r2SCAN+rVV10 run on TaTe₂ [R-3m, no. 166] finished: highest magnetic moment on any atom = 0.43 Bohr magnetons, magnetization = 0.10 T, magnitude of the spin polarisation of the Fermi-level density of states = 15 %, E(lowest non-FM order) − E(FM) = 1 meV per magnetic atom